Simulation summary

We ran PBE0-D3(BJ) on the gas-phase reaction SiH2Me2 + HF → SiHMe2F + H2 (remark: not checked against measurements; the barrier from the reactants' complex may be much higher) and found that its activation enthalpy at 298 K (one step, from separated reactants) is 108.0 kJ/mol and its activation entropy at 298 K and 1 bar (one step, from separated reactants) is -133 J/(mol K).